Calculated properties

Within r²SCAN, Zr3Pb2C2 (space group P-3m1) is found to have a calculated density of 8.91 g/cm³, a cohesive energy per atom of 6.12 eV/atom and a density of states at the Fermi level of 0.337 per eV per atom.
RbIrGe (space group P4/nmm) was studied in r²SCAN, where its calculated density equals 5.88 g/cm³, its energy relative to competing phases equals -114 meV per atom, its cohesive energy per atom equals 4.25 eV/atom and its density of states at the Fermi level equals 0.25 per eV per atom.
Pd5Pb (space group C2/m) was studied in r²SCAN, where its calculated density equals 12.58 g/cm³, its energy relative to competing phases equals 42 meV per atom, its cohesive energy per atom equals 4.06 eV/atom and its density of states at the Fermi level equals 0.68 per eV per atom.
Within r²SCAN, Nb6Si2O11 (space group C2/m) is found to have a calculated density of 5.77 g/cm³, an energy relative to competing phases of 145 meV per atom and a cohesive energy per atom of 6.60 eV/atom.
Ni2GaSn2 (space group P-3m1) was studied in r²SCAN, where its calculated density equals 8.41 g/cm³, its cohesive energy per atom equals 3.84 eV/atom and its density of states at the Fermi level equals 0.535 per eV per atom.
Within r2SCAN+rVV10, AsI3 (arsenous iodide) (space group P-3) is found to have a calculated density of 4.91 g/cm³ and a cohesive energy per atom of 2.05 eV/atom. Experiment gives AsI3 (R-3) a cohesive energy of 1.76 eV per atom (heats of formation). Experiment gives AsI3 (hexagonal, R-3) a density of 4.73 g/cm³ (298 K).
Within r²SCAN, orthorhombic yttrium nickelate perovskite is found to have a calculated density of 6.19 g/cm³, an energy relative to competing phases of -50 meV per atom, a cohesive energy per atom of 5.98 eV/atom and a density of states at the Fermi level of 0.11 per eV per atom.
Mn2GeO6 (space group P42/mnm) was studied in r²SCAN, where its calculated density equals 5.56 g/cm³, its energy relative to competing phases equals 6 meV per atom and its cohesive energy per atom equals 4.98 eV/atom.